compound & case & theory & remark & result \\
\hline
a-InGaZnO4 (low density, 5.53 g/cc) & O atom (bonded to 1 In, 1 Ga and 1 Zn; 2.62 Å from the defect) at an O vacancy holding two H (charge 0; as two H on metals; the missing O was bonded to 2 In, 1 Ga and 1 Zn; nearest metals Ga at 1.7 Å, Zn at 2.1 Å, In at 2.5 Å, In at 2.8 Å and Ga at 2.9 Å) & DFT (r2SCAN) & not checked against measurements; a learned potential made the glass; with the core hole its sign may differ & initial-state O 1s core-level binding energy shift relative to the O average in the defect-free film -0.38 eV; initial-state contribution to the O 1s binding energy shift, referenced to the same atom with no defect present -0.23 eV \\
methyl-functionalized amorphous SiO2 (model of SiOCH) with 2.8 Si-CH3/nm² and 1.4 OH/nm² & reaction MoOF4 → MoOF3* + F* (opening one of the surface's Si-O bonds), 1.45 nm² cell, gas at 10 Pa & transition-state theory on r²SCAN+rVV10 & this method missed its lab check on sticking probabilities; a higher saddle may lie on the way; one patch of a glass that a learned potential made; the slab may have a lower form; with estimated vibrations & log10(A / s⁻¹) for the reaction from the adsorbed state at 250 °C 12.4; log k (base 10, k in s⁻¹) for the surface reaction from the adsorbed state at 250 °C 2.8 \\
amorphous HfO2 with 6.7 OH per nm² & HfCl4 adsorbed on a full inhibitor layer of benzenethiol (bound by PhSH + OH* → C6H5S* + H2O; 4.2 per nm²), 1.19 nm² cell & optB88-vdW//r²SCAN+rVV10 & not checked against measurements; includes a rearrangement of the surface; one patch of a glass that a learned potential made & molecular ΔE_ads (negative for binding) -0.55 eV \\
bare Ru(0001) & reaction Hf(NMe2)4 → C8H23HfN4* + H* (by C-H scission; Hf(NMe2)4 = tetrakis(dimethylamido)hafnium) at a full inhibitor layer of trichloro(propyl)silane (bound by Si(nPr)Cl3 → SiC3H7Cl* + 2 Cl*; 1.3 per nm²), less one molecule per cell,, 1.57 nm² cell, gas at 10 Pa & transition-state theory on rev-vdW-DF2//r²SCAN+rVV10 & not checked against measurements; the inhibitors move aside, over an unknown barrier; with estimated vibrations & log10(r_net / s⁻¹) per site at 150 °C, competing reactions neglected 4.1; log10(r_net / s⁻¹) per site at 250 °C, competing reactions neglected 4.1; log10(r_net / s⁻¹) per site at 350 °C, competing reactions neglected 4.0 \\